Q: What does r²SCAN give for BiAsO4 (I41/amd)?
A: The electronic permittivity is 4.41, the lowest optical vibration at Γ is 66 cm⁻¹ and the highest vibration at Γ, with the longitudinal shift is 895 cm⁻¹.

Q: What does r²SCAN give for GaSbO3 (Pc)?
A: The electronic permittivity is 4.28, the lowest optical vibration at Γ is 63 cm⁻¹, the highest vibration at Γ, with the longitudinal shift is 854 cm⁻¹ and the mean frequency of the polar vibrations is 117 cm⁻¹.

Task: estimate the r²SCAN result for CsAuSe2 (C2/c).
Answer: electronic permittivity 5.17

Task: estimate the r²SCAN result for LaCuTeSe (P3m1).
Answer: electronic permittivity 9.09, lowest optical vibration at Γ 69 cm⁻¹ and top vibration frequency 201 cm⁻¹

Task: estimate the r²SCAN result for NiHfSe2 (P3m1).
Answer: electronic permittivity 8.97, lowest optical vibration 122 cm⁻¹, highest vibration at Γ, with the longitudinal shift 257 cm⁻¹, largest principal refractive index 3.30 and mean Born charge of Ni -1.36 e

Q: What does r²SCAN give for La2ZnNiO6 (R-3)?
A: The electronic permittivity is 8.12, the lowest optical vibration at Γ is 68 cm⁻¹, the highest vibration at Γ, with the longitudinal shift is 659 cm⁻¹ and the mean frequency of the polar vibrations is 177 cm⁻¹.

Q: What does r²SCAN give for TlLuS2 (R-3m)?
A: The electronic permittivity is 6.72, the lowest optical vibration is 41 cm⁻¹ and the top vibration frequency is 289 cm⁻¹.

Task: estimate the r²SCAN result for K3V5O14 (P31m).
Answer: electronic permittivity 4.10, lowest optical vibration 66 cm⁻¹, highest vibration at Γ, with the longitudinal shift 1056 cm⁻¹ and polar coupling factor 1/ε∞ − 1/ε0 0.187

Q: What does r²SCAN give for Na2Al2O(BO3)2 (P-31c)?
A: The electronic permittivity is 2.40.

Q: What does HSE give for HgSO4 (Pmn21)?
A: The electronic permittivity is 3.21, the lowest optical vibration at Γ is 34 cm⁻¹ and the highest vibration at Γ, with the longitudinal shift is 1232 cm⁻¹.

Q: What does r²SCAN give for Cs3ScV2O8 (P-3m1)?
A: The electronic permittivity is 3.48, the lowest optical vibration is 34 cm⁻¹, the highest vibration at Γ, with the longitudinal shift is 943 cm⁻¹ and the width of negative permittivity between 770 and 1250 cm⁻¹ is 52 cm⁻¹.

Task: estimate the r²SCAN result for LiAl2Se3I (Cm).
Answer: electronic permittivity 4.59

Task: estimate the r²SCAN result for Ca2ScP2F (P-3m1).
Answer: electronic permittivity 8.35, lowest optical vibration at Γ 35 cm⁻¹, highest vibration at Γ, with the longitudinal shift 377 cm⁻¹ and lowest polar vibration 35 cm⁻¹

Q: What does r²SCAN give for rhombohedral perovskite HgTiO3 (R3c)?
A: The electronic permittivity is 7.06.

Task: estimate the r²SCAN result for CsSbB6O12 (R3).
Answer: electronic permittivity 2.43

Q: What does r²SCAN give for TaOCl2 (C2/m)?
A: The electronic permittivity is 4.46, the lowest optical vibration is 63 cm⁻¹, the highest vibration at Γ, with the longitudinal shift is 858 cm⁻¹, the largest principal refractive index is 2.33 and the largest principal Born charge of Ta is 9.17 e.